Simulation summary

compound & space group & system & functional & remark & result \\
\hline
TiCoPtZn & F$\bar{4}$3m, No. 216 & - & HSEsol & not the ground state & mean density of states in a window of roughly ±0.2 eV centred on E$_F$ 0.241 states/eV per atom; spin polarization near E$_F$ 95.78 %; maximum site-projected spin moment 1.705 Bohr magnetons \\
AuAgPd6In4 & P3m1 & - & mBEEF & - & mean density of states in a window of roughly ±0.4 eV centred on E$_F$ 0.341 states/eV per atom \\
V$_3$Se & I$\bar{4}$2m, No. 121 & ε_[001] = +3%, uniaxial & DFT-HSE06 & - & mean density of states in a window of roughly ±0.4 eV centred on E$_F$ 0.533 states/eV per atom \\
WAu$_3$ & Pmmn, No. 59 & - & DFT-r2SCAN & - & Debye characteristic temperature from elastic data 210.3 K \\
MgPd5Ga2 & I4/mmm & - & PET-MAD-S 1.6 (machine-learned potential) & - & V/N 14.9 Å3/atom \\
Sn$_3$Sc$_2$Se$_6$ & P$\bar{3}$1m, No. 162 & - & DFT-HSE06 & - & calculated minimum direct band gap 1.188 eV \\
In$_2$PSb & P$\bar{4}$m2, No. 115 & under an applied pressure of 4.5 GPa & r2SCAN+SOC & - & mean density of states in a window of roughly ±0.2 eV centred on E$_F$ 0.351 states/eV per atom; Fermi velocity averaged over the Fermi surface 10.57 10⁵ m/s \\
HgGe2SnSe4 & Cmmm & - & DFT-r2SCAN & - & V/N 23.9 Å3/atom \\
Mn$_3$PtN & P$\bar{4}$m2, No. 115 & - & mBEEF & - & calculated band-gap energy 0.00 eV \\
Pb2GeO4 & I4/mmm & - & mBJ & - & m$_e$* 0.32 m₀ \\
Ba$_2$GaO$_3$Br & P4/nmm, No. 129 & under an applied pressure of 9 GPa & DFT-HSE06 & - & V/N 16.7 Å3/atom \\
AgCuSe$_6$ & C2/m, No. 12 & ε$_{biax}$ = +1% in the (100) plane & r2SCAN+rVV10 & - & mean density of states in a window of roughly ±0.2 eV centred on E$_F$ 0.327 states/eV per atom; energy relative to the unstrained structure 0.697 meV atom⁻¹; half-trace of the in-plane stress tensor (compression negative) 0.511 GPa \\